CoIrB4 (Pmm2), (110) surface
functional: RPBE
non-dissociative CO2 adsorption energy with the RPBE functional: -0.40 eV

Ni6OsPt8Zn (I4/mmm), (111) surface
functional: RPBE
H adsorption energy (RPBE): -0.41 eV
OH adsorption energy (RPBE): 0.12 eV
RPBE adsorption energy of H relative to that of OH: -0.53 eV